| formula | symmetry | system | method | remark | result |
|---|---|---|---|---|---|
| Y2NS | R-3m | - | r²SCAN | - | atomic volume 18 Å³/atom |
| Mg6Hf2N6ClF | Fm-3m | - | TASK | - | calculated Eg 2.6 eV |
| Sr3WO6 | P43 | - | r²SCAN+U | - | shear modulus of elasticity 50 GPa; elastic modulus (E) 129 GPa |
| CsK2P | Fm-3m | potassium vacancy | a hydrogen-like model (on r²SCAN+rVV10's band mass) | a hydrogen-like estimate | acceptor charge transition level referenced to the VBM 0.05 eV; deepest defect level measured from the nearest band edge 0.05 eV |
| rock-salt ScS | Fm-3m | - | G₀W₀@r²SCAN | - | hot-electron lifetime at 2 eV (G0W0) 2.3 fs; electron inelastic mean free path λ at 2 eV in the G0W0 approximation 0.7 nm; electron inelastic mean free path λ at 5 eV in the G0W0 approximation 0.4 nm; quasihole lifetime at 2 eV from one-shot GW 2.7 fs; hole IMFP at 2 eV (G0W0) 1.5 nm |
| CsIn(TeO3)BrCl | P21/c | - | HSE | - | calculated Eg 4.8 eV |
| HfNb2Cu | C2/m | spin-paired calculation | r²SCAN | - | ρ 10.23 g/cm3; energy of cohesion 5.84 eV/atom; density of states at the Fermi level 1.007 per eV per atom |
| Ba2TiNb4O9 | P4/mmm | - | r²SCAN, from the Fermi surface | - | direction-averaged plasma frequency 2.36 eV |